amorphous In-Ga mixed oxide with a molar In-to-Ga ratio of 1:5, O atom (bonded to 1 In and 3 Ga at 1.89 to 2.20 Å), pristine structure from quench run 4 by r2SCAN meta-GGA (remark: such values missed their lab check; a learned potential made the glass) => quadrupole coupling C_Q of ¹⁷O 3.60 MHz, field-gradient asymmetry η 0.62
amorphous In-Zn mixed oxide with a molar In-to-Zn ratio of 1:2, O atom (bonded to 2 In and 2 Zn; 3.41 Å from the defect) at an O vacancy with one H 2.4 Å away (charge -1; as H on metal; the missing O was bonded to 2 In and 2 Zn; the metals nearest to the vacant site are In at 1.8 Å, Zn at 2.2 Å, In at 2.4 Å, Zn at 2.4 Å and Zn at 3.5 Å) by HSE06 on r2SCAN geometries (remark: such values missed their lab check; a learned potential made the glass; it may ionize in a larger cell; metals trap two of the electrons, and in HSE06 such forms are almost never as stable as charge +1) => quadrupole coupling C_Q of ¹⁷O 2.56 MHz
amorphous Ga-Zn mixed oxide with a molar Ga-to-Zn ratio of 1:5, O atom (bonded to 1 Ga and 2 Zn at 1.82 to 1.97 Å) (the lower in coupling of 2 such), pristine structure from quench run 4 by r2SCAN meta-GGA (remark: such values missed their lab check; a learned potential made the glass) => quadrupole coupling C_Q of ¹⁷O 4.04 MHz, field-gradient asymmetry η 0.16
amorphous In-Zn mixed oxide with a molar In-to-Zn ratio of 1:5, O atom (neighbours Zn at 1.91 Å (which has 4 O), Zn at 1.92 Å (4 O), Zn at 1.95 Å (4 O), Zn at 2.49 Å (5 O); 2.72 Å from the defect) at interstitial H (charge -1; as H on metal; nearest metals Zn at 1.6 Å, Zn at 1.9 Å, Zn at 2.1 Å, Zn at 3.0 Å and Zn at 3.1 Å) by LAK on r2SCAN geometries (remark: such values missed their lab check; a learned potential made the glass; usually not the lowest form at this charge) => quadrupole coupling C_Q of ¹⁷O -3.66 MHz, field-gradient asymmetry η 0.67
a-In–Ga–Zn–O with cation ratio In:Ga:Zn = 3:2:1, O atom (bonded to 1 In and 2 Ga; 2.65 Å from the defect) at an O vacancy holding one H (charge -1; as H on metal; the missing O was bonded to 1 In and 2 Ga; nearest metals Ga at 1.8 Å, In at 2.4 Å, Ga at 2.8 Å, In at 3.4 Å and Ga at 3.5 Å) by LAK on r2SCAN geometries (remark: such values missed their lab check; a learned potential made the glass; it may ionize in a larger cell; metals trap two of the electrons, and in HSE06 such forms are almost never as stable as charge +1) => quadrupole coupling C_Q of ¹⁷O 5.05 MHz
amorphous In-Zn mixed oxide with a molar In-to-Zn ratio of 2:1, O atom (bonded to 1 In and 3 Zn; 3.10 Å from the defect) at an O vacancy holding one H (charge -1; as H on metal; the missing O was bonded to 2 In and 2 Zn; nearest metals Zn at 1.8 Å, In at 1.8 Å, Zn at 2.3 Å, In at 2.3 Å and Zn at 3.3 Å) by r2SCAN meta-GGA (remark: such values missed their lab check; a learned potential made the glass; the structure isn't a minimum in HSE06; it may ionize in a larger cell; metals trap two of the electrons, and in HSE06 such forms are almost never as stable as charge +1; the sign means little, as η is near 1) => quadrupole coupling C_Q of ¹⁷O -2.16 MHz, field-gradient asymmetry η 0.95
InGaZnO4 (amorphous), O atom (bonded to 1 In, 1 Ga and 1 Zn; 3.29 Å from the defect) at an O vacancy holding one H (charge -1; as H on metal; the missing O was bonded to 3 In; nearest metals In at 1.7 Å, In at 1.8 Å, In at 2.2 Å, Zn at 3.1 Å and In at 3.2 Å) by LAK on r2SCAN geometries (remark: such values missed their lab check; a learned potential made the glass; it may ionize in a larger cell; metals trap two of the electrons, and in HSE06 such forms are almost never as stable as charge +1) => quadrupole coupling C_Q of ¹⁷O 4.04 MHz
amorphous In-Zn oxide (In:Zn = 1:1), O atom (bonded to 1 In and 3 Zn; 3.87 Å from the defect) at an O vacancy holding one H (charge -1; as H on metal; the missing O was bonded to 1 In and 3 Zn; nearest metals Zn at 2.2 Å, Zn at 2.2 Å, Zn at 2.2 Å, In at 2.3 Å and Zn at 2.7 Å) by r2SCAN meta-GGA (remark: such values missed their lab check; a learned potential made the glass; it may ionize in a larger cell; metals trap two of the electrons, and in HSE06 such forms are almost never as stable as charge +1) => quadrupole coupling C_Q of ¹⁷O 1.85 MHz, field-gradient asymmetry η 0.38
a-In–Ga–Zn–O with cation ratio In:Ga:Zn = 1:3:2, O atom (bonded to 1 Ga and 3 Zn; 2.88 Å from the defect) at an O vacancy with one H 2.6 Å away (charge -1; as H on metal; the missing O was bonded to 1 Ga and 3 Zn; the metals nearest to the vacant site are Ga at 1.5 Å, Zn at 1.7 Å, Zn at 1.8 Å, Zn at 3.0 Å and Ga at 3.3 Å) by HSE06 on r2SCAN geometries (remark: such values missed their lab check; a learned potential made the glass; metals trap two of the electrons, and in HSE06 such forms are almost never as stable as charge +1) => quadrupole coupling C_Q of ¹⁷O 4.13 MHz
amorphous Ga-Zn mixed oxide with a molar Ga-to-Zn ratio of 5:1, O atom (bonded to 2 Ga and 1 Zn; 3.99 Å from the defect) at interstitial H (charge -1; as a hydroxyl; nearest metals Ga at 2.3 Å, Ga at 2.5 Å, Ga at 2.6 Å, Zn at 2.7 Å and Ga at 2.9 Å) by HSE06 on r2SCAN geometries (remark: such values missed their lab check; a learned potential made the glass; metals trap two of the electrons) => quadrupole coupling C_Q of ¹⁷O 4.82 MHz
a-In–Ga–Zn–O with cation ratio In:Ga:Zn = 2:1:3, O atom (bonded to 2 In and 2 Zn; 2.88 Å from the defect) at interstitial H (charge +1; as a hydroxyl; nearest metals In at 2.7 Å, In at 2.8 Å, Zn at 2.8 Å, Zn at 2.8 Å and Ga at 3.1 Å) by HSE06 on r2SCAN geometries (remark: such values missed their lab check; a learned potential made the glass; includes a lasting rearrangement of the glass) => quadrupole coupling C_Q of ¹⁷O -4.00 MHz
In2O3 (amorphous), O atom (bonded to 4 In; 2.75 Å from the defect) at an O vacancy holding one H (charge +1; as H on metal; the missing O was bonded to 3 In; nearest metals In at 2.1 Å, In at 2.2 Å, In at 2.3 Å, In at 3.1 Å and In at 3.2 Å) by r2SCAN meta-GGA (remark: such values missed their lab check; a learned potential made the glass) => quadrupole coupling C_Q of ¹⁷O -2.29 MHz, field-gradient asymmetry η 0.50
amorphous In-Ga mixed oxide with a molar In-to-Ga ratio of 2:1, O atom (bonded to 3 In and 1 Ga; 2.53 Å from the defect) at interstitial H (charge +1; as a hydroxyl; nearest metals In at 2.3 Å, In at 2.6 Å, In at 2.7 Å, In at 2.7 Å and Ga at 3.0 Å) by LAK on r2SCAN geometries (remark: such values missed their lab check; a learned potential made the glass) => quadrupole coupling C_Q of ¹⁷O -2.09 MHz
amorphous In-Ga-Zn oxide (In:Ga:Zn = 10:1:1), O atom (bonded to 2 In and 1 Ga; 2.81 Å from the defect) at an O vacancy holding two H (charge +2; as one H on metal and a hydroxyl; the missing O was bonded to 2 Ga and 1 Zn; nearest metals Ga at 1.8 Å, Zn at 1.9 Å, Ga at 2.8 Å, Ga at 3.2 Å and In at 3.5 Å) by r2SCAN meta-GGA (remark: such values missed their lab check; a learned potential made the glass) => quadrupole coupling C_Q of ¹⁷O 3.79 MHz, field-gradient asymmetry η 0.71
amorphous In-Ga-Zn oxide (In:Ga:Zn = 1:2:1), O atom (bonded to 1 In, 2 Ga and 1 Zn; 3.31 Å from the defect) at an O vacancy (charge +2; the missing O was bonded to 1 In, 2 Ga and 1 Zn; nearest metals In at 2.2 Å, Ga at 2.3 Å, Ga at 2.3 Å, Zn at 2.4 Å and Ga at 3.2 Å) by LAK on r2SCAN geometries (remark: such values missed their lab check; a learned potential made the glass; includes a lasting rearrangement of the glass) => quadrupole coupling C_Q of ¹⁷O 2.80 MHz
Ga2O3 (amorphous), O atom (bonded to 3 Ga at 1.88 to 1.96 Å), pristine structure from quench run 7 by HSE06 on r2SCAN geometries (remark: such values missed their lab check; a learned potential made the glass) => quadrupole coupling C_Q of ¹⁷O 4.69 MHz